formula	symmetry	case	method	remark	result
H transfer from adsorbed SiHCl2 to the Si/Ti-terminated C54-TiSi2(131) surface (unit cell with a < b < c) to give SiCl2* and H*	-	-	rev-vdW-DF2	not checked against measurements	energy of reaction with all species adsorbed separately -0.32 eV
fluorinated ZnO(10-10) in the wurtzite structure, 11.9×10¹⁴ F/cm²	-	reaction Zn(C2H5)* + F* + C2H6(g) → Zn(C2H5)2* + HF(g) at a top Zn atom (originally bonded to 4 F and 1 O), surface unit cell of 1.34 nm²	HSE06-D3(BJ)//r²SCAN+rVV10	not checked against measurements; a state may be metastable; the surface is metastable, as it has a lower form	ligand uptake energy (negative = exothermic) 1.58 eV
W (110), bare	-	reaction C6H6N* + NH3 → aniline + NH2* at a full inhibitor layer of aniline (bound by aniline → C6H6N* + ½ H2; 2.0 per nm²), 1.48 nm² surface unit cell	rev-vdW-DF2//r²SCAN+rVV10	r2SCAN+rVV10 missed its lab check on layers' densities and losses; the reference surface relaxed to a lower form	reaction energy from the separated reactants to the adsorbed products -0.18 eV; energy of the separated products relative to the separated reactants 1.49 eV; desorption energy of the gaseous by-product 1.67 eV
the second transition state in the aqueous cleavage of the Si-Si bond of SiH(SiH3)2-SiH3 (a cluster model of silicon) by water (helped by NH3)	-	3 further explicit waters, etchant at 1 mol/L, associative path; at this point: Si-Si breaks	B3LYP-D4/C-PCM	-	d(Si–Si) for the bond to the leaving group 2.981 angstrom; magnitude of the unstable-mode frequency 73 1/cm
pair of neutral Na and Sn atoms in vacuum	-	lowest of the calculated electronic states	scalar-relativistic r²SCAN	-	HOMO eigenvalue at an interatomic distance of 2 Å -4.18 eV; HOMO eigenvalue at an interatomic distance of 2.2 Å -4.08 eV; HOMO eigenvalue at an interatomic distance of 2.4 Å -3.89 eV
*MoO2Br → *MoO2 + *Br on t-MoSi2(112) (tetragonal phase, Si-terminated)	-	-	r²SCAN+rVV10//rev-vdW-DF2	the same calculation in rev-vdW-DF2 missed its lab check; the surface itself rearranges	transition-state energy relative to the adsorbed reactant 0.23 eV
otherwise Cl-covered Si(001)-2×1	-	reaction CH3* + H* → CH4(g) (recombinative desorption) at the two atoms of one dimer (Ge-CH3 and Ge-H), 2.36 nm² cell	r²SCAN+rVV10	-	saddle-point distance R(C···H) of the bond formed in the reaction 1.48 angstrom; TS bond length of the scissile Ge-C bond 2.18 angstrom; TS bond length of the scissile Ge-H bond 1.95 angstrom; lower limit on ν_i of the TS imaginary mode 1317 1/cm
β-Si3N4(0001) (NH2: 6.0 nm⁻², NH: 6.0 nm⁻²)	-	band of the symmetric N-H stretch of hydrogen-bonded NH2 bonded to Si (one mode per cell) at the reacting site after the step N-H* + HfCp(NMe2)3 → N-Hf(C5H5)(NMe2)2* + HNMe2, 1.5 nm² supercell	PBEsol	not checked against measurements; the product may have lower forms; rough, from few k-points	IR intensity per cell summed over both in-plane directions 18 km/mol
AlTi	P4/mmm	interstitial O (O_i) diffusion	r²SCAN+rVV10 on rescaled r²SCAN geometries	not checked against measurements; run without spin, though r2SCAN would give the crystal moments; a lower path may have been missed; reaching this path from the most stable site may cost more	activation barrier for 3D migration neglecting zero-point vibrational energy 1.37 eV; E_m for 3D diffusion (incl. r2SCAN ZPE) 1.36 eV
bare Si(100) slab with p(2×2) dimer buckling	-	Br atom (in Br3Ti; bonded to Ti, and to Si of the surface; one of 2 alike) of reacted TiBr4 (split into Br3Ti (on Si) and Br (on Si)), surface concentration Γ = 0.85 nm⁻²	r²SCAN on r²SCAN+rVV10 geometries	other products may be lower	Br Bader charge (ground state) -0.61 e; Br Bader charge (core-hole state, incl. hole charge) 0.00 e; extra electrons in the adsorbate's Bader volumes with the core hole relative to the ground state (overestimate of charge transfer) 0.30
an O vacancy in a stack of monoclinic HfO2(001) between TaN(001) electrodes	-	1.9 Å from the electrode's outer plane at interface 2, at a site bonded to 2 Hf + 1 Ta, 7.5×10¹³ per cm²	LAK	one site in one model; includes another atom's leaving its site; only its sign was checked against measurements	electron injection barrier shift (positive = EWF increase) -0.06 eV
a-InGaZnO (In:Ga:Zn = 10:1:1)	-	In atom (bonded to 6 O; 3.55 Å from the defect) at interstitial H (charge -1; as H on metal; nearest metals In at 1.8 Å, In at 1.8 Å, In at 3.2 Å, In at 3.3 Å and In at 3.5 Å)	r2SCAN	not checked against measurements; a learned potential made the glass; usually not the lowest form at this charge; includes a lasting rearrangement of the glass; without the cell's charged background, about 0.2 eV higher per unit of positive charge; with the core hole its sign may differ	In 1s binding energy shift in the initial-state approximation, relative to the In mean in the pristine film -0.07 eV; In 1s binding energy shift without final-state effects, relative to the same atom in the absence of the defect -0.35 eV